Relaxed structures from a DFT study of Ti substituting for Mo at the (114)[1-10] symmetric tilt grain boundary in C11b MoSi2

They can include metastable forms and reference structures, such as a clean host or a free molecule. Learned potentials proposed many of the starting structures, and made any amorphous part.

A slab (Mo47Si96Ti, net moment 1.3 μB), relaxed in r2SCAN with the first 24 atoms held:
144
Lattice="6.792 -5.9819 0 6.792 5.9819 0 0 0 35.92" pbc="T T F"
Si 2.052 0.13 16.226
Si 6.58 0.13 16.226
Si 11.108 0.13 16.226
Si 6.548 -2.53 16.537
Si 4.284 3.452 16.537
Si 8.812 3.452 16.537
Mo 6.553 -5.111 17.121
Mo 4.289 0.871 17.121
Mo 8.817 0.871 17.121
Si 4.532 -1.551 17.494
Si 9.06 -1.551 17.494
Si 6.796 4.431 17.494
Si 7.612 -3.339 18.455
Si 5.348 2.643 18.455
Si 9.876 2.643 18.455
Mo 2.321 -0.945 18.718
Mo 6.849 -0.945 18.718
Mo 11.377 -0.945 18.718
Si 2.659 1.523 19.21
Si 7.187 1.523 19.21
Si 11.715 1.523 19.21
Si 4.719 -1.729 19.872
Si 9.247 -1.729 19.872
Si 6.983 4.253 19.872
Si 4.485 -2.672 6.492
Si 8.819 -2.727 6.461
Si 6.375 3.301 6.495
Mo 2.05 0.887 6.886
Mo 6.604 0.911 6.912
Mo 11.084 0.913 6.91
Si 6.557 -1.614 7.229
Si 11.116 -1.612 7.23
Si 2.053 -1.633 7.269
Si 8.844 1.851 7.581
Si 6.579 -4.246 7.65
Si 4.313 1.733 7.651
Ti 8.842 -0.771 8.096
Mo 4.316 -0.806 8.28
Mo 6.578 5.174 8.278
Si 4.289 -3.392 8.802
Si 8.843 -3.398 8.775
Si 6.607 2.589 8.803
Si 2.051 0.047 9.233
Si 6.549 0.048 9.238
Si 11.138 0.048 9.237
Mo 6.599 -2.494 9.701
Mo 4.292 3.489 9.7
Mo 8.843 3.476 9.73
Si 6.582 -5.056 10.209
Si 4.312 0.926 10.209
Si 8.844 0.928 10.204
Si 8.842 -1.651 10.681
Si 4.319 -1.64 10.692
Si 6.576 4.342 10.691
Mo 2.052 1.774 11.222
Mo 6.573 1.776 11.222
Mo 11.114 1.776 11.221
Si 2.051 -0.787 11.713
Si 6.581 -0.784 11.707
Si 11.106 -0.784 11.707
Si 6.585 -3.36 12.183
Si 4.311 2.622 12.183
Si 8.845 2.623 12.181
Mo 4.316 0.062 12.679
Mo 8.843 0.066 12.671
Mo 13.37 0.063 12.678
Si 4.315 -2.506 13.212
Si 8.842 -2.505 13.205
Si 6.577 3.476 13.212
Si 2.05 0.905 13.678
Si 6.575 0.905 13.681
Si 11.11 0.905 13.681
Mo 2.054 -1.636 14.179
Mo 6.583 -1.633 14.178
Mo 11.109 -1.633 14.178
Si 6.583 -4.226 14.679
Si 4.316 1.756 14.679
Si 8.845 1.756 14.678
Si 4.312 -0.773 15.114
Si 8.839 -0.773 15.112
Si 6.575 5.209 15.114
Mo 4.327 -3.342 15.624
Mo 8.855 -3.341 15.624
Mo 6.59 2.64 15.625
Mo 7.045 -5.198 20.284
Mo 4.782 0.784 20.284
Mo 9.31 0.784 20.284
Si 6.971 -2.632 20.782
Si 4.707 3.349 20.782
Si 9.235 3.349 20.782
Si 2.488 -0.047 21.236
Si 7.016 -0.047 21.236
Si 11.544 -0.047 21.236
Mo 4.738 -3.473 21.734
Mo 9.266 -3.473 21.734
Mo 7.002 2.509 21.734
Si 4.746 -0.902 22.273
Si 9.273 -0.902 22.273
Si 7.01 5.08 22.273
Si 7.003 -4.332 22.712
Si 4.739 1.65 22.712
Si 9.267 1.65 22.712
Mo 2.486 -1.769 23.214
Mo 7.014 -1.769 23.214
Mo 11.542 -1.769 23.214
Si 2.48 0.79 23.738
Si 7.008 0.79 23.738
Si 11.536 0.79 23.737
Si 4.748 -2.625 24.199
Si 9.276 -2.625 24.199
Si 7.012 3.357 24.199
Mo 0.217 -0.057 24.69
Mo 4.745 -0.057 24.69
Mo 9.273 -0.057 24.69
Si 7.013 -3.47 25.228
Si 4.749 2.512 25.228
Si 9.277 2.512 25.228
Si 2.482 -0.901 25.708
Si 7.01 -0.901 25.708
Si 11.538 -0.901 25.708
Mo 2.482 1.649 26.192
Mo 7.01 1.649 26.192
Mo 11.538 1.649 26.192
Si 4.745 -1.772 26.679
Si 9.273 -1.772 26.679
Si 7.009 4.21 26.679
Si 7.031 -5.211 27.121
Si 4.767 0.771 27.121
Si 9.295 0.771 27.121
Mo 7.006 -2.631 27.639
Mo 4.742 3.351 27.639
Mo 9.27 3.351 27.639
Si 2.47 -0.079 28.255
Si 6.998 -0.079 28.255
Si 11.526 -0.079 28.255
Si 4.682 -3.392 28.65
Si 9.21 -3.392 28.65
Si 6.946 2.59 28.65
Mo 4.742 -0.885 29.03
Mo 9.27 -0.885 29.03
Mo 7.006 5.096 29.03
Si 6.708 -4.49 29.422
Si 4.443 1.492 29.422
Si 8.972 1.492 29.422
